compound	space group	case	method	result
PdPt2Te3Se3	R3	-	r2SCAN+rVV10	softest optical mode frequency at q = 0 (negative if unstable) 90.20 cm-1
ordered Si0.5Ge0.5SSe	Imma	-	r2SCAN+D3(BJ)	highest Gamma-point phonon wavenumber of the calculated cell 547.0 cm-1; formation energy referenced to the Cmmm phases of SiSSe and GeSSe 0.870 meV/atom
K2FeGeTe4	I-42m	+0.5% uniaxial strain along [001]	WC	net magnetization 0.50 Bohr magnetons per atom
In2Ga4N4SbAs	C2	-	PBEsol	electronic DOS in a window of about ±0.4 eV centered on the Fermi energy 0.237 states/eV per atom; highest Gamma-point phonon wavenumber of the calculated cell 693.5 cm-1